Computed values

## amorphous In-Ga-Zn oxide (In:Ga:Zn = 2:1:2), Ga atom (bonded to 4 O at 1.80 to 1.88 Å), defect-free, quenched sample 7
LAK on r2SCAN geometries results
remark: such values missed their lab check; a learned potential made the glass
gallium-71 quadrupolar coupling C_Q: -15.6 MHz